First-principles data

We ran PBE+D3(BJ) on BiIn7 (#187) and found that its density of states within about 0.4 eV of the Fermi energy is 0.518 states/eV per atom.

We ran DFT-PBEsol on a Zr_{W} center (next to 1 Ge and 9 Si) in W3GeSi5 (#42) (1 of 9 replaced) and found that its substitution energy E_sub is -0.1 eV.

When the (111) surface of L12 Pt3Zn (Pm-3m) (11.2 Å film) is calculated with DFT-PBEsol, the nearest-neighbor distance averaged over all atoms is 2.704 angstrom, the separation of the film's two opposite outermost atomic planes is 8.964 angstrom and the closest atom–atom distance is 2.690 angstrom.

We ran DFT-PBE on a Va_{Mn}[0] center in Ruddlesden-Popper MnSr2O4 (28 atoms/cell) (remark: doubtful) and found that its M_tot per cell is 0.219 μB and its largest local magnetic moment (spin contribution) is 2.281 μB.

When a neutral Al vacancy (site 1 of 3) in GaAl3N4 (P3m1) (32-atom cell, from the pure elements) is calculated with DFT (LDA), the E_form is 9.9 eV.

When a neutral Ga vacancy in GaPb3 (P63/mmc) (24-atom cell, Ga-rich) is calculated with PET-OMat-S (machine-learned potential), the E_form is 0.2 eV.

We ran r²SCAN+D3(BJ) on a sheet of Sb2S3 (R-3m) (2 layers) and found that its conduction band minimum below the vacuum level is 5.0 eV.

When a sheet of Sb2Se2Te (#166) (number of layers: 3) is calculated with PBE+D3(BJ), the cleaving energy is 0.4 J/m2.